First-principles data

The point defect In(W) (site 1 of 2) in SnW2MoS8 (space group Pmm2, No. 25) (substitution level 1/4) was studied in TM (remark: doubtful: it includes the strain energy of another functional's geometry), where its substitutional energy equals 3.78 eV. Within HSE06, Bi substituting for Ir in L10 NbIr (1 in every 16 substituted) (remark: doubtful: it includes the strain energy of another functional's geometry) is found to have a substitutional energy of 1.50 eV. The point defect N(O) in rhombohedral CdSnO3 (substitution level 1/24) was studied in BLYP (remark: doubtful: it includes the strain energy of another functional's geometry), where its substitutional energy equals 4.29 eV. The point defect Mn(Ni) in L12 PtNi3 (space group Pm-3m, No. 221) (substitution level 1/24) was studied in SevenNet-0 (machine-learned potential), where its substitutional energy equals -0.15 eV. Within GGA-PBEsol, Al substituting for Ga (next to 1 Fe and 10 Ga) in MnFeGa12 (space group Amm2) (1 in 24) (remark: doubtful: the cells may differ in a second way, such as a distortion that only some of them made, so their differences needn't come from the stated change) is found to have a substitutional energy of -0.20 eV. Within PET-OMat-S (machine-learned potential), the point defect Al(Pb) in Zr5Pb3Sb (space group P63/mcm, No. 193) (substitution level 1/12) is found to have a substitutional energy of -0.11 eV. The point defect As(Se) (site 1 of 5) in Ge8SSe7 (space group Cm, No. 8) (substitution level 1/14) was studied in LDA (remark: doubtful: it includes the strain energy of another functional's geometry), where its substitutional energy equals 1.15 eV. The point defect Ag(Pd) (11-fold site) in VPd5As (space group P4/mmm, No. 123) (substitution level 1/20) was studied in SevenNet-l3i5 (machine-learned potential), where its substitutional energy equals 0.92 eV. Within optB88-vdW, Bi substituting for Sb in LaAgSb (space group P63/mmc) (1 in 12) (remark: doubtful: it includes the strain energy of another functional's geometry) is found to have a substitutional energy of 0.43 eV. The point defect Cd(In) (site 2 of 2) in In3AlSb4 (space group I-42m, No. 121) (substitution level 1/12) was studied in N12 (remark: doubtful: it includes the strain energy of another functional's geometry), where its substitutional energy equals 0.49 eV. The point defect Pb(In) (12-fold site) in CaPt2In7 (space group Fmmm, No. 69) (substitution level 1/21) was studied in r²SCAN, where its substitutional energy equals 0.22 eV. P substituting for As (site 2 of 4) in Al3B3As4Sb2 (space group P3m1) (1 in 12) was studied in SG4, where its substitutional energy equals -0.02 eV. The point defect Bi(Si) in cubic antiperovskite Ca3SiO (substitution level 1/7) was studied in r²SCAN, where its substitutional energy equals -0.74 eV. Within optB88-vdW, the point defect In(Mg) in Mg2YPd5 (space group I4/mmm, No. 139) (substitution level 1/8) (remark: doubtful: it includes the strain energy of another functional's geometry) is found to have a substitutional energy of 0.31 eV. The point defect Pt(Ni) in hcp Ni (space group P63/mmc, No. 194) (substitution level 1/36) was studied in rMS-RPBEl (remark: doubtful: it includes the strain energy of another functional's geometry), where its substitutional energy equals -0.21 eV. Within LDA, the point defect As(Te) in Ti2Te3 (space group R-3, No. 148) (substitution level 1/18) (remark: doubtful: it includes the strain energy of another functional's geometry) is found to have a substitutional energy of 0.19 eV. Ba substituting for K in KGeTe3 (space group P-1) (1 in 6) was studied in HSE06 (remark: doubtful: it includes the strain energy of another functional's geometry), where its substitutional energy equals -1.23 eV. The point defect Ca(Ba) (12-fold site) in BaGe3 (space group I4/mmm, No. 139) (substitution level 1/8) was studied in HSE06 (remark: doubtful: it includes the strain energy of another functional's geometry), where its substitutional energy equals 0.61 eV. Within r²SCAN, the point defect Ga(Sn) (site 1 of 3) in PdSn5 (space group Fmmm, No. 69) (substitution level 1/20) is found to have a substitutional energy of 0.02 eV. W substituting for Nb in Nb2Cr3Fe (space group R-3m) (1 in 8) was studied in SOGGA (remark: doubtful: it includes the strain energy of another functional's geometry), where its substitutional energy equals 0.27 eV. The point defect Si(Bi) in LaPd6Bi (space group P4/mmm, No. 123) (substitution level 1/4) was studied in r2SCAN+SOC (remark: doubtful: it includes the strain energy of another functional's geometry), where its substitutional energy equals -0.40 eV. Pt substituting for Ag in AuAg2 (space group I4/mmm) (1 in 18) was studied in PET-OMat-S (machine-learned potential), where its substitutional energy equals 0.05 eV. Within GGA-PBEsol, the point defect Ti(Zr) in Zr2AuGe2 (space group P4/mbm, No. 127) (substitution level 1/12) is found to have a substitutional energy of 0.64 eV. Within r²SCAN, the point defect Bi(Hg) in MgHgZnS3 (space group C2, No. 5) (substitution level 1/5) is found to have a substitutional energy of 1.61 eV. Within HSE06, the point defect Ta(Pd) in PdSe2 (space group Pa-3, No. 205) (substitution level 1/8) (remark: doubtful: it includes the strain energy of another functional's geometry) is found to have a substitutional energy of -0.49 eV. Within r²SCAN, Sn substituting for Nb in NbW3 (space group P42/mmc) (1 in 8) is found to have a substitutional energy of 1.35 eV. Within HSE06, the point defect Ni(Co) in Mn2CoB2 (space group Cmmm, No. 65) (substitution level 1/6) is found to have a substitutional energy of -0.31 eV. The point defect Br(C) in tetragonal YC2 (space group I4/mmm, No. 139) (substitution level 1/16) was studied in LDA (remark: doubtful: it includes the strain energy of another functional's geometry), where its substitutional energy equals 2.26 eV. The point defect Zn(Cr) in MgCr2Te4 (space group I41/amd, No. 141) (substitution level 1/8) was studied in vdW-DF2 (remark: doubtful: it includes the strain energy of another functional's geometry), where its substitutional energy equals 0.44 eV. The point defect Fe(V) (10-fold site) in SrV3O7 (space group Pmmn, No. 59) (substitution level 1/12) was studied in r2SCAN+rVV10, where its substitutional energy equals 3.99 eV. W substituting for Hf in Hf4ZrN4 (space group I4/m) (1 in 16) was studied in r²SCAN, where its substitutional energy equals 3.17 eV. Within r2SCAN+D3(BJ), the point defect S(O) (site 3 of 7) in Al2Ti2GeO9 (space group C2/m, No. 12) (substitution level 1/18) is found to have a substitutional energy of 3.03 eV.